First-principles data

crystal  space group  theory  result
Mn6NiPdN2  P4/mmm  r²SCAN  N 2p orbital occupancy per atom 4.4; centroid of the occupied N 2p PDOS (E_F = 0) -6.36 eV
AgAlF5  Immm  r²SCAN  Ag 4d orbital occupancy per atom 9.2; occupied Ag 4d band centre relative to the VBM -2.30 eV; Al 3p orbital occupancy per atom 0.5; occupied Al 3p band centre relative to the VBM -4.68 eV; F 2p orbital occupancy per atom 5.7; occupied F 2p band centre relative to the VBM -3.27 eV